{"compound": "MgRh2Si", "space_group": "P4/mmm", "method": "PBEsol", "ΔHf [eV per atom]": -0.79}
{"compound": "In3AlP2Sb2", "space_group": "P3m1", "method": "MACE-MPA-0 (machine-learned potential)", "softest optical mode frequency at q = 0 (negative if unstable) [cm^-1]": 32.55}
{"compound": "CsAlTe2", "space_group": "C2/c", "method": "PBEsol", "ΔHf [eV per atom]": -0.81}
{"compound": "Ba2CuAgGe6", "space_group": "Amm2", "method": "r2SCAN", "softest optical mode frequency at q = 0 (negative if unstable) [cm^-1]": 73.75}